Relaxed structures from a DFT study of S on Si's site at the intrinsic stacking fault on (111) in SiC (F-43m)

They can include metastable forms, forms that only their symmetry keeps from distorting, and reference structures, such as a clean host or a free molecule. Many lattices were held, and may come from another functional. Learned potentials proposed many of the starting structures, and made any amorphous part.

A periodic cell with the fault and a point defect at one site (132 C, 1 S and 131 Si atoms), relaxed in r2SCAN:
264
Lattice="9.2362 -5.3325 0 0 10.6651 0 0 0 27.6685" pbc="T T T"
C 4.62 -2.668 1.876
C 7.7 -2.668 1.876
C 0.003 -0.002 1.876
C 3.081 -0.002 1.876
C 6.16 -0.001 1.876
C 1.542 2.664 1.876
C 4.621 2.665 1.875
C 7.699 2.665 1.876
C 0.003 5.331 1.875
C 3.081 5.331 1.876
C 6.16 5.331 1.876
C 1.542 7.997 1.875
Si 6.16 -3.556 2.504
Si 1.542 -0.891 2.503
Si 4.62 -0.89 2.504
Si 7.699 -0.89 2.504
Si 0.003 1.776 2.504
Si 3.081 1.776 2.503
Si 6.16 1.776 2.504
Si 1.542 4.442 2.504
Si 4.621 4.443 2.503
Si 7.699 4.442 2.504
Si 0.002 7.108 2.503
Si 3.081 7.108 2.504
C 6.158 -3.555 4.39
C 1.54 -0.889 4.39
C 4.618 -0.889 4.39
C 7.697 -0.889 4.39
C 0.001 1.777 4.39
C 3.079 1.777 4.39
C 6.158 1.777 4.39
C 1.54 4.443 4.39
C 4.619 4.443 4.39
C 7.697 4.443 4.39
C 0 7.109 4.39
C 3.079 7.11 4.39
Si 7.697 -4.444 5.018
Si 3.079 -1.778 5.018
Si 6.158 -1.778 5.018
Si 1.54 0.888 5.018
Si 4.618 0.888 5.018
Si 7.697 0.888 5.018
Si 0 3.555 5.018
Si 3.079 3.555 5.018
Si 6.158 3.555 5.018
Si 1.539 6.221 5.018
Si 4.618 6.221 5.018
Si 0 8.887 5.018
C 7.696 -4.444 6.904
C 3.077 -1.777 6.904
C 6.156 -1.777 6.904
C 1.538 0.889 6.904
C 4.617 0.889 6.904
C 7.695 0.889 6.904
C -0.001 3.555 6.904
C 3.078 3.556 6.904
C 6.156 3.555 6.904
C 9.235 3.555 6.904
C 1.538 6.222 6.904
C 4.617 6.222 6.904
Si 9.235 -5.332 7.532
Si 4.616 -2.665 7.532
Si 7.696 -2.666 7.532
Si 3.077 0.001 7.533
Si 6.156 0 7.532
Si 9.235 0.001 7.532
Si 1.538 2.667 7.532
Si 4.616 2.667 7.532
Si 7.695 2.666 7.531
Si 3.078 5.334 7.531
Si 6.156 5.333 7.532
Si 1.538 8 7.532
C 9.233 -5.332 9.418
C 4.615 -2.664 9.417
C 7.694 -2.665 9.417
C 3.076 0.001 9.419
C 6.153 0.001 9.417
C 9.234 0.001 9.417
C 1.537 2.667 9.418
C 4.614 2.667 9.419
C 7.693 2.666 9.417
C 3.077 5.335 9.417
C 6.155 5.333 9.417
C 1.536 8.001 9.419
Si 6.154 -3.553 10.044
Si 9.233 -3.554 10.045
Si 1.536 -0.887 10.046
Si 4.615 -0.887 10.047
Si 7.693 -0.887 10.044
Si 3.075 1.779 10.046
Si 6.153 1.778 10.045
Si 9.233 1.779 10.045
Si 1.538 4.446 10.043
Si 4.615 4.445 10.045
Si 7.694 4.444 10.044
Si 3.076 7.112 10.045
C 9.23 -3.552 11.93
C 1.534 -0.885 11.935
C 4.613 -0.887 11.935
C 7.691 -0.885 11.926
C 3.072 1.779 11.935
C 6.151 1.779 11.932
C 9.232 1.78 11.931
C 1.537 4.447 11.927
C 4.613 4.446 11.931
C 7.692 4.443 11.927
C 3.074 7.114 11.932
C 6.151 7.112 11.926
Si 3.074 -1.775 12.566
Si 6.156 -1.777 12.563
Si 9.231 -1.771 12.56
Si 1.528 0.895 12.567
Si 4.613 0.891 12.566
Si 7.692 0.891 12.563
Si 3.073 3.558 12.561
Si 6.153 3.557 12.562
Si 9.23 3.558 12.561
Si 1.535 6.223 12.562
Si 4.613 6.224 12.563
Si 7.688 6.222 12.56
C 9.23 -1.764 14.437
C 7.681 6.219 14.437
C 3.069 -1.771 14.462
C 6.155 -1.777 14.452
C 1.516 0.901 14.466
C 4.607 0.893 14.463
C 7.69 0.895 14.453
C 3.07 3.555 14.457
C 6.15 3.557 14.453
C 9.231 3.561 14.457
C 1.533 6.225 14.453
C 4.608 6.223 14.453
Si 9.194 -3.531 15.118
Si 1.528 -0.867 15.063
Si 4.62 -0.89 15.085
Si 7.695 -0.885 15.088
Si 3.053 1.775 15.063
Si 6.154 1.783 15.087
Si 9.231 1.783 15.08
Si 1.524 4.445 15.082
Si 4.61 4.444 15.08
Si 7.687 4.455 15.082
Si 3.071 7.109 15.087
Si 6.152 7.108 15.088
C 9.086 -3.469 16.919
C 4.629 -0.896 16.973
C 7.684 -0.85 16.978
C 3.118 1.763 16.988
C 6.164 1.789 16.977
C 1.52 4.448 16.974
C 4.599 4.423 16.974
C 7.683 4.457 16.974
C 0.008 7.136 16.974
C 3.071 7.097 16.977
C 6.117 7.1 16.978
C 1.571 9.748 16.988
Si 7.698 -4.412 17.578
Si 6.167 -1.784 17.594
Si 9.209 -1.796 17.578
Si 4.661 0.864 17.621
Si 7.698 0.907 17.6
Si 3.046 3.573 17.608
Si 6.151 3.559 17.601
Si 9.203 3.573 17.608
Si 1.532 6.224 17.601
Si 4.602 6.21 17.6
Si 3.12 8.861 17.621
S 1.951 0.65 17.781
C 6.163 -1.782 19.487
C 9.232 -1.775 19.478
C 1.577 0.866 19.525
C 4.64 0.887 19.5
C 7.705 0.894 19.488
C 3.077 3.548 19.485
C 6.159 3.555 19.487
C 1.539 6.219 19.487
C 4.617 6.211 19.488
C 7.692 6.222 19.478
C 0.004 8.892 19.485
C 3.091 8.868 19.5
Si 7.702 -2.67 20.111
Si 3.129 -0.03 20.132
Si 6.176 -0.006 20.121
Si 1.528 2.691 20.103
Si 4.627 2.663 20.118
Si 7.696 2.665 20.116
Si 0.001 5.33 20.111
Si 3.079 5.333 20.116
Si 6.159 5.331 20.111
Si 9.208 5.329 20.103
Si 1.546 7.991 20.118
Si 4.631 7.984 20.121
C 7.704 -2.671 22.001
C 0.017 0 21.988
C 3.099 -0.012 22.014
C 6.169 -0.006 22.006
C 1.547 2.651 21.988
C 4.624 2.663 22.002
C 7.705 2.664 22.001
C 0.007 5.327 22
C 3.084 5.326 22.001
C 6.166 5.328 22
C 1.545 7.994 22.002
C 4.629 7.991 22.006
Si 6.167 -3.561 22.631
Si 1.552 -0.895 22.627
Si 4.634 -0.899 22.639
Si 7.706 -0.895 22.631
Si 0.006 1.774 22.624
Si 3.09 1.769 22.628
Si 6.165 1.773 22.629
Si 1.546 4.437 22.624
Si 4.626 4.44 22.629
Si 7.706 4.441 22.624
Si 0.006 7.104 22.629
Si 3.086 7.105 22.629
C 6.165 -3.56 24.517
C 1.545 -0.893 24.514
C 4.628 -0.895 24.522
C 7.704 -0.893 24.517
C 0.007 1.773 24.512
C 3.085 1.774 24.514
C 6.164 1.774 24.515
C 1.545 4.437 24.511
C 4.624 4.441 24.515
C 7.706 4.442 24.511
C 0.005 7.106 24.515
C 3.084 7.106 24.515
Si 7.704 -4.447 25.143
Si 3.085 -1.781 25.144
Si 6.166 -1.783 25.147
Si 1.546 0.885 25.142
Si 4.624 0.885 25.144
Si 7.703 0.885 25.144
Si 0.006 3.55 25.143
Si 3.085 3.551 25.142
Si 6.164 3.553 25.141
Si 1.545 6.216 25.141
Si 4.624 6.218 25.144
Si 0.006 8.884 25.142
C 7.702 -4.447 27.03
C 3.083 -1.781 27.03
C 6.163 -1.781 27.033
C 1.544 0.886 27.029
C 4.623 0.886 27.03
C 7.701 0.886 27.03
C 0.005 3.552 27.03
C 3.083 3.552 27.029
C 6.163 3.553 27.028
C 1.543 6.217 27.028
C 4.622 6.219 27.03
C 0.004 8.885 27.029
Si 4.622 -2.669 27.658
Si 7.702 -2.669 27.659
Si 0.005 -0.003 27.658
Si 3.083 -0.003 27.658
Si 6.162 -0.003 27.659
Si 1.544 2.663 27.658
Si 4.623 2.664 27.657
Si 7.701 2.664 27.657
Si 0.004 5.329 27.657
Si 3.083 5.33 27.657
Si 6.162 5.33 27.657
Si 1.543 7.996 27.657

A periodic cell with the fault and a point defect at one site (132 C, 1 S and 131 Si atoms), relaxed in r2SCAN:
264
Lattice="9.2362 -5.3325 0 0 10.6651 0 0 0 27.6685" pbc="T T T"
C 7.688 -2.663 1.877
C 3.069 0.004 1.879
C 6.147 0.004 1.875
C 9.227 0.004 1.876
C 1.53 2.67 1.878
C 4.609 2.67 1.879
C 7.688 2.669 1.879
C 3.07 5.337 1.88
C 6.149 5.335 1.88
C 9.227 5.335 1.88
C 1.531 8.002 1.88
C 4.61 8.002 1.88
Si 9.226 -3.551 2.506
Si 4.608 -0.884 2.505
Si 7.686 -0.884 2.502
Si 3.069 1.782 2.506
Si 6.147 1.781 2.505
Si 9.228 1.781 2.506
Si 1.53 4.448 2.506
Si 4.609 4.447 2.508
Si 7.687 4.446 2.509
Si 3.07 7.115 2.509
Si 6.149 7.113 2.507
Si 1.53 9.78 2.508
C 9.223 -3.55 4.39
C 1.528 -0.882 4.395
C 4.607 -0.883 4.393
C 7.681 -0.881 4.383
C 3.067 1.783 4.392
C 6.145 1.782 4.393
C 9.226 1.782 4.393
C 4.606 4.448 4.396
C 7.684 4.446 4.398
C 1.527 4.45 4.39
C 3.069 7.117 4.398
C 6.147 7.114 4.393
Si 3.068 -1.769 5.024
Si 6.147 -1.773 5.018
Si 9.219 -1.769 5.015
Si 1.525 0.899 5.021
Si 4.606 0.894 5.016
Si 7.686 0.893 5.018
Si 3.062 3.56 5.021
Si 6.144 3.557 5.024
Si 9.225 3.559 5.022
Si 1.528 6.226 5.022
Si 4.608 6.226 5.022
Si 7.686 6.226 5.022
C 3.071 -1.765 6.921
C 6.145 -1.774 6.903
C 9.214 -1.766 6.884
C 1.524 0.902 6.906
C 4.607 0.893 6.911
C 7.686 0.895 6.903
C 3.058 3.559 6.906
C 6.141 3.553 6.921
C 9.226 3.56 6.908
C 1.53 6.228 6.909
C 4.607 6.225 6.908
C 7.685 6.224 6.909
Si 9.228 -5.326 7.536
Si 4.613 -2.663 7.538
Si 7.688 -2.659 7.534
Si 3.057 0.024 7.511
Si 6.157 -0.001 7.532
Si 9.224 0.002 7.534
Si 4.585 2.671 7.511
Si 7.69 2.667 7.538
Si 3.067 5.334 7.536
Si 6.146 5.335 7.535
Si 1.53 8.006 7.535
Si 1.511 2.681 7.563
C 9.226 -5.323 9.421
C 7.67 -2.675 9.42
C 3.106 -0.035 9.426
C 6.172 -0.01 9.414
C 9.23 0.025 9.42
C 1.441 2.722 9.38
C 4.661 2.658 9.426
C 7.707 2.672 9.424
C 3.064 5.334 9.421
C 6.146 5.314 9.421
C 1.548 8.016 9.421
C 4.617 7.985 9.424
Si 7.709 -0.897 10.038
Si 0.012 1.804 10.024
Si 1.521 4.418 10.024
Si 7.695 4.444 10.047
Si 0.005 7.117 10.046
Si 3.076 7.11 10.047
Si 6.153 7.1 10.046
Si 4.662 -0.913 10.064
Si 6.199 1.749 10.064
Si 4.592 4.464 10.051
Si 1.507 9.787 10.051
S 3.513 1.525 10.221
C 1.547 -0.888 11.93
C 4.632 -0.911 11.945
C 7.704 -0.894 11.931
C -0.001 1.776 11.923
C 6.182 1.774 11.944
C 1.539 4.443 11.923
C 4.62 4.435 11.93
C 7.701 4.441 11.933
C 0.01 7.111 11.933
C 3.082 7.106 11.933
C 6.161 7.099 11.933
C 3.114 1.756 11.961
Si 1.516 0.883 12.55
Si 3.071 3.576 12.55
Si 6.172 -1.794 12.57
Si 4.669 0.858 12.578
Si 7.717 0.882 12.57
Si 0.008 3.549 12.558
Si 6.169 3.549 12.567
Si 1.544 6.217 12.559
Si 4.622 6.219 12.565
Si 7.702 6.217 12.559
Si 0.002 8.883 12.565
Si 3.088 8.878 12.567
C 1.556 0.887 14.44
C 3.087 3.54 14.44
C 7.706 -4.45 14.453
C 6.169 -1.787 14.459
C 4.638 0.876 14.465
C 7.709 0.882 14.459
C 0.007 3.549 14.452
C 6.165 3.549 14.456
C 1.548 6.214 14.453
C 4.625 6.214 14.454
C 0.009 8.883 14.455
C 3.087 8.882 14.456
Si 1.549 -0.894 15.082
Si 4.629 -0.9 15.092
Si 7.707 -0.896 15.089
Si 0.009 1.774 15.081
Si 3.094 1.767 15.083
Si 6.171 1.771 15.092
Si 1.545 4.435 15.081
Si 4.626 4.436 15.083
Si 7.705 4.439 15.086
Si 0.011 7.104 15.087
Si 3.085 7.103 15.086
Si 6.167 7.102 15.087
C 1.546 -0.892 16.974
C 4.625 -0.896 16.981
C 7.704 -0.894 16.979
C 0.008 1.771 16.973
C 3.086 1.772 16.973
C 6.166 1.773 16.981
C 1.547 4.438 16.973
C 4.623 4.437 16.974
C 7.703 4.439 16.977
C 0.008 7.105 16.978
C 3.085 7.105 16.977
C 6.164 7.103 16.978
Si 6.164 -1.784 17.606
Si 1.546 0.884 17.602
Si 4.625 0.883 17.604
Si 7.704 0.884 17.606
Si 0.007 3.549 17.602
Si 3.084 3.549 17.602
Si 6.163 3.55 17.604
Si 1.546 6.216 17.603
Si 4.623 6.216 17.603
Si 7.703 6.216 17.603
Si 0.006 8.883 17.603
Si 3.084 8.883 17.604
C 7.701 -4.447 19.488
C 6.161 -1.781 19.49
C 1.543 0.886 19.488
C 4.622 0.885 19.489
C 7.701 0.885 19.49
C 0.004 3.551 19.488
C 3.082 3.551 19.488
C 6.161 3.552 19.489
C 1.543 6.217 19.488
C 4.621 6.218 19.488
C 0.004 8.884 19.488
C 3.081 8.884 19.489
Si 7.7 -2.669 20.118
Si 0.003 -0.003 20.117
Si 3.082 -0.003 20.117
Si 6.161 -0.003 20.118
Si 1.543 2.663 20.117
Si 4.621 2.663 20.117
Si 7.7 2.663 20.117
Si 0.003 5.329 20.118
Si 3.082 5.329 20.117
Si 6.161 5.33 20.117
Si 1.542 7.995 20.117
Si 4.621 7.996 20.117
C 7.698 -2.668 22.004
C 3.079 -0.002 22.004
C 6.158 -0.002 22.004
C 1.54 2.665 22.004
C 4.618 2.665 22.004
C 7.697 2.665 22.004
C 0.001 5.331 22.004
C 3.079 5.331 22.004
C 6.158 5.331 22.004
C 1.54 7.997 22.004
C 4.618 7.997 22.004
C 0.001 10.663 22.004
Si 4.618 -0.89 22.632
Si 7.697 -0.89 22.632
Si 0 1.776 22.632
Si 3.078 1.776 22.632
Si 6.157 1.776 22.632
Si 1.539 4.442 22.632
Si 4.618 4.443 22.632
Si 7.697 4.443 22.632
Si 0 7.109 22.632
Si 3.079 7.108 22.632
Si 6.157 7.109 22.632
Si 1.539 9.775 22.632
C 9.233 -3.555 24.518
C 4.615 -0.889 24.517
C 7.694 -0.889 24.517
C 3.075 1.778 24.518
C 6.155 1.778 24.517
C 9.233 1.778 24.518
C 1.537 4.444 24.518
C 4.615 4.444 24.518
C 7.694 4.444 24.518
C 3.076 7.11 24.518
C 6.155 7.11 24.517
C 1.536 9.776 24.518
Si 6.154 -1.777 25.146
Si 9.233 -1.777 25.146
Si 1.536 0.889 25.146
Si 4.614 0.889 25.145
Si 7.694 0.889 25.146
Si 3.075 3.556 25.146
Si 6.154 3.555 25.146
Si 9.233 3.555 25.146
Si 1.536 6.222 25.146
Si 4.615 6.222 25.146
Si 7.694 6.222 25.146
Si 3.076 8.888 25.146
C 6.151 -1.776 27.032
C 9.23 -1.776 27.032
C 1.533 0.89 27.033
C 4.611 0.891 27.032
C 7.691 0.891 27.032
C 3.073 3.557 27.033
C 6.152 3.557 27.033
C 9.23 3.557 27.033
C 1.534 6.223 27.033
C 4.613 6.223 27.033
C 7.691 6.223 27.033
C 3.073 8.889 27.033
Si 7.69 -2.664 27.66
Si 3.072 0.002 27.66
Si 6.15 0.003 27.659
Si 9.23 0.002 27.66
Si 1.533 2.669 27.66
Si 4.612 2.669 27.66
Si 7.691 2.668 27.661
Si 3.073 5.335 27.661
Si 6.151 5.334 27.661
Si 9.23 5.334 27.661
Si 1.533 8.001 27.661
Si 4.612 8.001 27.661

A periodic cell with the fault and a point defect at one site (132 C, 1 S and 131 Si atoms), relaxed in r2SCAN:
264
Lattice="9.2362 -5.3325 0 0 10.6651 0 0 0 27.6685" pbc="T T T"
C 7.694 -2.667 1.873
C 0 -0.001 1.872
C 3.078 -0.002 1.872
C 6.155 0 1.871
C 9.234 0 1.873
C 1.538 2.666 1.872
C 4.617 2.666 1.873
C 7.697 2.666 1.873
C 3.078 5.33 1.871
C 6.158 5.332 1.873
C 1.538 7.996 1.873
C 4.617 7.996 1.873
Si 9.234 -3.555 2.496
Si 4.617 -0.891 2.495
Si 7.694 -0.889 2.497
Si 3.078 1.777 2.496
Si 6.158 1.777 2.496
Si 9.235 1.777 2.499
Si 1.537 4.444 2.496
Si 4.618 4.444 2.496
Si 7.698 4.444 2.497
Si 3.078 7.107 2.497
Si 6.156 7.109 2.499
Si 1.538 9.774 2.496
C 9.232 -3.555 4.382
C 4.617 -0.893 4.381
C 7.692 -0.888 4.383
C 3.078 1.777 4.383
C 6.159 1.778 4.382
C 9.235 1.777 4.389
C 1.536 4.445 4.382
C 4.62 4.445 4.382
C 7.7 4.445 4.383
C 3.078 7.105 4.383
C 6.157 7.109 4.389
C 1.538 9.772 4.382
Si 6.157 -1.778 5.013
Si 9.23 -1.776 5.003
Si 1.533 0.885 4.999
Si 4.623 0.885 4.999
Si 7.696 0.888 5.013
Si 3.078 3.561 4.999
Si 6.161 3.557 5.003
Si 1.539 6.22 5.013
Si 4.617 6.22 5.013
Si 7.696 6.221 5.014
Si -0.001 8.887 5.014
Si 3.078 8.881 5.003
C 6.158 -1.78 6.904
C 9.23 -1.776 6.887
C 1.527 0.881 6.882
C 4.629 0.881 6.882
C 7.698 0.887 6.904
C 3.078 3.567 6.882
C 6.161 3.557 6.887
C 9.234 3.553 6.905
C 1.538 6.223 6.904
C 4.618 6.223 6.904
C 7.694 6.219 6.904
C 3.078 8.881 6.887
Si 4.617 -2.663 7.527
Si 7.699 -2.669 7.527
Si 3.078 0.003 7.476
Si 6.16 -0.003 7.525
Si 1.542 2.663 7.477
Si 4.613 2.663 7.477
Si 7.693 2.664 7.527
Si 0.003 5.33 7.527
Si 3.078 5.336 7.525
Si 6.154 5.33 7.527
Si 9.231 5.329 7.525
Si 1.539 8.002 7.527
C 4.612 -2.654 9.417
C 7.71 -2.669 9.417
C 0 -0.001 9.421
C 3.078 -0.023 9.375
C 6.156 -0.001 9.42
C 1.52 2.676 9.375
C 4.636 2.676 9.375
C 7.682 2.664 9.417
C 0.007 5.321 9.418
C 3.078 5.331 9.421
C 6.148 5.321 9.417
C 1.544 8.011 9.417
S 3.078 1.777 9.509
Si 9.229 -3.573 10.079
Si 4.635 -0.887 10.079
Si 7.702 -0.893 10.057
Si 6.163 1.759 10.079
Si 9.235 1.777 10.052
Si 7.69 4.439 10.057
Si 1.55 4.457 10.079
Si 4.605 4.457 10.079
Si 3.078 7.116 10.057
Si 6.157 7.109 10.052
Si 1.52 9.778 10.079
C 1.538 -0.884 11.946
C 4.617 -0.884 11.946
C 7.698 -0.891 11.938
C 0.004 1.774 11.946
C 6.152 1.774 11.946
C 9.235 1.776 11.936
C 1.543 4.44 11.946
C 4.612 4.44 11.946
C 7.694 4.442 11.938
C 3.078 7.111 11.938
C 6.156 7.109 11.935
C 3.078 1.776 12.054
Si 3.078 -1.773 12.576
Si 6.156 -1.776 12.576
Si 1.57 0.906 12.583
Si 4.586 0.906 12.583
Si 7.693 0.887 12.576
Si 3.078 3.518 12.583
Si 0.003 3.551 12.576
Si 6.152 3.551 12.576
Si 1.54 6.219 12.576
Si 4.615 6.219 12.576
Si 7.698 6.219 12.576
Si -0.001 8.889 12.576
C 3.078 -1.776 14.464
C 6.159 -1.78 14.463
C 1.524 0.88 14.482
C 4.631 0.88 14.482
C 7.699 0.887 14.463
C 0.001 3.553 14.464
C 3.078 3.57 14.482
C 6.154 3.553 14.464
C 9.233 3.552 14.463
C 1.538 6.223 14.464
C 4.618 6.224 14.463
C 7.693 6.219 14.463
Si 9.235 -3.56 15.1
Si 4.621 -0.888 15.1
Si 7.698 -0.891 15.095
Si 3.078 1.777 15.083
Si 6.157 1.773 15.1
Si 1.542 4.445 15.1
Si 4.614 4.445 15.1
Si 7.694 4.442 15.095
Si -0.001 7.109 15.095
Si 3.078 7.112 15.095
Si 6.157 7.109 15.095
Si 1.535 9.777 15.1
C 9.232 -3.554 16.99
C 4.617 -0.893 16.99
C 7.695 -0.889 16.985
C 3.078 1.776 16.984
C 6.159 1.779 16.99
C 9.235 1.776 16.985
C 1.535 4.444 16.99
C 4.62 4.444 16.99
C 7.697 4.443 16.985
C 3.078 7.108 16.985
C 6.156 7.109 16.985
C 1.539 9.772 16.99
Si 7.696 -4.444 17.611
Si 6.156 -1.779 17.611
Si 9.234 -1.778 17.612
Si 1.54 0.889 17.608
Si 4.616 0.889 17.608
Si 7.696 0.888 17.611
Si 3.078 3.552 17.608
Si 6.158 3.555 17.612
Si 1.538 6.22 17.611
Si 4.618 6.22 17.611
Si 0 8.886 17.611
Si 3.078 8.885 17.612
C 6.157 -1.779 19.496
C 9.235 -1.778 19.497
C 1.538 0.888 19.495
C 4.617 0.888 19.495
C 7.697 0.887 19.496
C 3.078 3.554 19.495
C 6.157 3.554 19.497
C 9.235 3.554 19.496
C 1.538 6.221 19.496
C 4.617 6.221 19.496
C 7.695 6.22 19.496
C 3.078 8.886 19.497
Si 7.696 -2.667 20.122
Si 3.078 -0.001 20.12
Si 6.156 -0.001 20.121
Si 1.539 2.665 20.12
Si 4.617 2.665 20.12
Si 7.696 2.665 20.122
Si -0.001 5.332 20.122
Si 3.078 5.331 20.12
Si 6.156 5.332 20.122
Si 1.538 7.998 20.122
Si 4.617 7.998 20.122
Si -0.001 10.664 20.12
C 7.696 -2.667 22.008
C 3.078 -0.001 22.007
C 6.157 -0.001 22.007
C 9.235 -0.001 22.008
C 1.538 2.665 22.007
C 4.617 2.665 22.007
C 7.696 2.665 22.008
C 3.078 5.332 22.007
C 6.156 5.332 22.008
C 9.235 5.332 22.007
C 1.538 7.998 22.008
C 4.617 7.998 22.008
Si 4.617 -0.889 22.632
Si 7.696 -0.89 22.632
Si -0.001 1.777 22.632
Si 3.078 1.777 22.631
Si 6.156 1.777 22.632
Si 9.235 1.777 22.632
Si 1.538 4.443 22.632
Si 4.617 4.443 22.632
Si 7.696 4.443 22.632
Si 3.078 7.109 22.632
Si 6.156 7.109 22.632
Si 1.538 9.776 22.632
C 9.235 -3.556 24.518
C 4.617 -0.89 24.518
C 7.695 -0.89 24.519
C 3.077 1.776 24.518
C 6.156 1.777 24.518
C 9.235 1.776 24.519
C 1.538 4.442 24.518
C 4.617 4.443 24.518
C 7.696 4.443 24.518
C 3.077 7.109 24.518
C 6.156 7.109 24.519
C 1.538 9.775 24.518
Si 6.156 -1.779 25.143
Si 9.235 -1.779 25.143
Si 1.538 0.888 25.143
Si 4.617 0.888 25.143
Si 7.696 0.888 25.143
Si 3.078 3.554 25.143
Si 6.156 3.554 25.143
Si 9.235 3.554 25.143
Si 1.538 6.22 25.143
Si 4.617 6.22 25.143
Si 7.696 6.22 25.143
Si 3.078 8.886 25.143
C 6.156 -1.779 27.03
C 9.234 -1.778 27.03
C 1.538 0.888 27.03
C 4.616 0.888 27.029
C 7.695 0.888 27.03
C 3.077 3.554 27.03
C 6.157 3.554 27.03
C 9.235 3.554 27.03
C 1.538 6.22 27.03
C 4.617 6.22 27.03
C 7.696 6.22 27.03
C 3.077 8.886 27.03
Si 7.695 -2.667 27.655
Si 3.077 -0.001 27.654
Si 6.156 -0.001 27.654
Si 9.234 -0.001 27.655
Si 1.538 2.665 27.654
Si 4.617 2.665 27.654
Si 7.696 2.665 27.655
Si 3.078 5.331 27.654
Si 6.157 5.332 27.655
Si 9.235 5.332 27.654
Si 1.538 7.997 27.655
Si 4.617 7.997 27.654
